Calculated properties

We ran GGA-PBEsol on ScInN2 (Pmma) and found that its Debye characteristic temperature from elastic data is 611.2 K.
When Y3Ag2Al (C2/m) is calculated with GGA-PBEsol, the Debye characteristic temperature from elastic data is 254.4 K.
We ran SevenNet-0 (machine-learned potential) on YAl2InN4 (C2/m) and found that its Debye characteristic temperature from elastic data is 556.2 K.
We ran GGA-PBEsol on TlHBr2 (I4/mcm) and found that its Debye characteristic temperature from elastic data is 125.1 K.
We ran PET-MAD-S 1.6 (machine-learned potential) on Pd2Pt6Si (Immm) and found that its Debye characteristic temperature from elastic data is 181.3 K.
When Cu3SnSb (P21/m) is calculated with PET-OMat-S (machine-learned potential), the Debye characteristic temperature from elastic data is 191.9 K.
When Ga4SnSb2S (Fmm2) is calculated with r²SCAN, the Debye characteristic temperature from elastic data is 261.9 K.
We ran GGA-PBEsol on CdAlSbSe (R3m) and found that its Debye characteristic temperature from elastic data is 231.4 K.